* Cu₄Hg₈Ga₃RhS₁₆ (I4̄, no. 82): DFT (r2SCAN) net spin moment 0.06 Bohr magnetons per atom
* La₄FeSi₅O₁₈ (Pm, no. 6): DFT (r2SCAN) (remark: the magnetic order is undecided) net spin moment 0.14 Bohr magnetons per atom
* Rb₂TiTe₃O₁₂ (R3̄m, no. 166): DFT (r2SCAN) net spin moment 0.00 Bohr magnetons per atom
* ZnSn₂As₃ (Cc, no. 9): DFT (r2SCAN) net spin moment 0.00 Bohr magnetons per atom
* Cs₂PbTe₂ (P2₁/c, no. 14): DFT (r2SCAN) net spin moment 0.00 Bohr magnetons per atom
* BaGeSi₃O₉ (P6̄c2, no. 188): r2SCAN+rVV10 net spin moment 0.00 Bohr magnetons per atom
* Ag₈Cd₄TiSi₃S₁₆ (I4̄m2, no. 119): r2SCANh net spin moment 0.00 Bohr magnetons per atom
* RbK₂TbV₂O₈ (P3̄m1, no. 164): r2SCAN+rVV10 (remark: 4f moments left out) net spin moment 0.00 Bohr magnetons per atom
* Ba₁₆YAg₈Sc₇O₃₂ (I4/mmm, no. 139): DFT (r2SCAN) net spin moment 0.00 Bohr magnetons per atom
* AgZn₃InS₅ (C222₁, no. 20): DFT (r2SCAN) net spin moment 0.00 Bohr magnetons per atom
* BaPt4As6 (C2/c): DFT (r2SCAN) net spin moment 0.00 Bohr magnetons per atom
* Sr₂MgAl₃ (Cm, no. 8): DFT (r2SCAN) net spin moment 0.00 Bohr magnetons per atom
* GdHg3 (P63/mmc): DFT (r2SCAN) net spin moment 0.00 Bohr magnetons per atom
* zircon-type yttrium vanadate: r2SCAN+rVV10 net spin moment 0.00 Bohr magnetons per atom
* TaRhGa (P6̄2m, no. 189): DFT (r2SCAN) net spin moment 0.00 Bohr magnetons per atom
* Cu₂BeGeTe₄ (I4̄, no. 82): HSE06+D3 net spin moment 0.00 Bohr magnetons per atom
* Sc3RhO (Cmcm): DFT (r2SCAN) net spin moment 0.00 Bohr magnetons per atom
* Cu3Se2S (Imm2): r2SCAN+rVV10 net spin moment 0.00 Bohr magnetons per atom
* BaZnBiSb (I4/mmm, no. 139): r2SCAN+rVV10 net spin moment 0.00 Bohr magnetons per atom
* ZnWN₂ (P6₃/mmc, no. 194): HSE06+D3 net spin moment 0.00 Bohr magnetons per atom
* NiIr₇ (Fm3̄m, no. 225): DFT (r2SCAN) net spin moment 0.32 Bohr magnetons per atom
* GeSi₂O₆ (Ibam, no. 72): DFT (r2SCAN) net spin moment 0.00 Bohr magnetons per atom
* BiScO4 (P2/c): DFT (r2SCAN) net spin moment 0.00 Bohr magnetons per atom
* Y₂Co₂Al (Immm, no. 71): vdW-DF-cx net spin moment 0.00 Bohr magnetons per atom